Crystal; Symmetry; System; Functional; Result
Cd1 Ge1 Te4 Tl2(100) surface; I4̄2m, No. 121; top layer 2 Te, then Tl₂CdGe; r²SCAN+rVV10; Te surface-atom displacement along the outward normal, referenced to the slab center 0.01 Å
L21 ScPd₂Al(110) surface; -; top layer ScPd₂Al, then ScPd₂Al; r²SCAN; "Sc surface-atom displacement along the outward normal, referenced to the slab center 0.09 Å; Pd surface-atom displacement along the outward normal, referenced to the slab center -0.15 Å; Al surface-atom displacement along the outward normal, referenced to the slab center -0.08 Å"
Ca2 La1 Sr1 Te4(001) surface; P2/m, No. 10; top layer half a layer of SrCa, then 2 Te; r²SCAN+rVV10; "Sr surface-atom displacement along the outward normal, referenced to the slab center -0.13 Å; Ca surface-atom displacement along the outward normal, referenced to the slab center -0.39 Å"
Ag1 Ca2 Pd2(001) surface; Immm, No. 71; top layer Ca, then Pd₂Ag; r²SCAN; Ca surface-atom displacement along the outward normal, referenced to the slab center -0.19 Å
Ni1 Pd5(103) surface; P4/mmm, No. 123; top layer Ni1 Pd5, then Ni1 Pd5; r²SCAN; "Pd surface-atom displacement along the outward normal, referenced to the slab center -0.01 Å; Ni surface-atom displacement along the outward normal, referenced to the slab center -0.05 Å"
Ag2 Gd1 Si2(101) surface; I4/mmm, No. 139; top layer half a layer of Gd, then Ag; r²SCAN; Gd surface-atom displacement along the outward normal, referenced to the slab center -0.40 Å
B1 Ca1 Ga1 O4(110) surface; Ccc2, No. 37; top layer Ca, then O and B; r²SCAN; Ca surface-atom displacement along the outward normal, referenced to the slab center -0.36 Å
Ba2Mg12Sn7; P-3; (11-20) surface, ending in half a plane of Ba2Sn over Mg; r²SCAN; "Sn surface-atom displacement along the outward normal, referenced to the slab center 0.05 Å; Ba surface-atom displacement along the outward normal, referenced to the slab center -0.21 Å"
Cl8 Nb3(0001) surface; P3̄m1, No. 164; top layer 3 Cl, then Cl; r²SCAN+rVV10; Cl surface-atom displacement along the outward normal, referenced to the slab center 0.01 Å
Ga2 Ta1(110) surface; Cmcm, No. 63; top layer Ga, then Ga and Ta; r²SCAN; Ga surface-atom displacement along the outward normal, referenced to the slab center -0.11 Å
Fe1 Mo1 V4(110) surface; P4/mmm, No. 123; top layer Fe1 Mo1 V4, then Fe1 Mo1 V4; r²SCAN; "V surface-atom displacement along the outward normal, referenced to the slab center -0.05 Å; Mo surface-atom displacement along the outward normal, referenced to the slab center 0.04 Å; Fe surface-atom displacement along the outward normal, referenced to the slab center -0.17 Å"
Ga1 Mg1 Y1(101̄0) surface; P6̄2m, No. 189; top layer Y, then Ga; r²SCAN; Y surface-atom displacement along the outward normal, referenced to the slab center -0.14 Å
In4 Sb3 Se1(101) surface; I4̄2m, No. 121; top layer half a layer of Se, then In; r²SCAN+rVV10; Se surface-atom displacement along the outward normal, referenced to the slab center -0.38 Å
B11 ZrAg; P4/nmm; (101) surface, ending in Zr over Ag; r²SCAN; Zr surface-atom displacement along the outward normal, referenced to the slab center -0.28 Å
HgCdSe2; I-42d; (110) surface, ending in HgCdSe2 over HgCdSe2; r²SCAN+rVV10; "Se surface-atom displacement along the outward normal, referenced to the slab center 0.22 Å; Cd surface-atom displacement along the outward normal, referenced to the slab center -0.57 Å; Hg surface-atom displacement along the outward normal, referenced to the slab center -0.56 Å"
Ru6AlSi5; Immm; (011) surface, ending in half a plane of Al over Ru; r²SCAN; Al surface-atom displacement along the outward normal, referenced to the slab center -0.06 Å
Zn1 Zr3(110) surface; Pm3̄n, No. 223; top layer half a layer of Zn, then Zr; r²SCAN; Zn surface-atom displacement along the outward normal, referenced to the slab center -0.31 Å
β-NaCaAlF₆(101̄0) surface; -; top layer F, then F, F and Ca; r²SCAN; F surface-atom displacement along the outward normal, referenced to the slab center -0.07 Å
shandite Co₃Sn₂S₂(101̄1) surface; -; top layer half a layer of CoSn, then S; r²SCAN; "Sn surface-atom displacement along the outward normal, referenced to the slab center -0.09 Å; Co surface-atom displacement along the outward normal, referenced to the slab center -0.20 Å"
B2 YRh(100) surface; -; top layer half a layer of Y, then Rh; r²SCAN; Y surface-atom displacement along the outward normal, referenced to the slab center -0.26 Å
Ir3 Si2(011̄1) surface; P3̄m1, No. 164; top layer Si, then 3 Ir; r²SCAN; Si surface-atom displacement along the outward normal, referenced to the slab center -0.20 Å
DyCr2Si2; I4/mmm; (001) surface, ending in half a plane of Dy over Si; r²SCAN; Dy surface-atom displacement along the outward normal, referenced to the slab center -0.26 Å
B1 Co4 Y1(101̄1) surface; P6/mmm, No. 191; top layer half a layer of Y, then Co; r²SCAN; Y surface-atom displacement along the outward normal, referenced to the slab center -0.03 Å
Mo3 W1(022̄1) surface; R3̄m, No. 166; top layer Mo3 W1, then Mo3 W1; r²SCAN; "Mo surface-atom displacement along the outward normal, referenced to the slab center -0.09 Å; W surface-atom displacement along the outward normal, referenced to the slab center -0.10 Å"